According to r²SCAN, the (1 0 1) Fe4NiPt2Ga surface (space group I4/mmm) has a surface energy of 1.9 J/m^2. At the r²SCAN level, Mn12RuSn3 (space group Im-3m) shows a modulus of elasticity in shear of 61 GPa and an elastic modulus (E) of 148 GPa. According to r²SCAN, Cr2Cu5Ga3 (space group P21/m) has a formation energy from the elements of -0.1 eV/atom. At the r²SCAN level, CoPd4Cu3 (space group Im-3m) shows a volume per atom of 13 A^3/atom.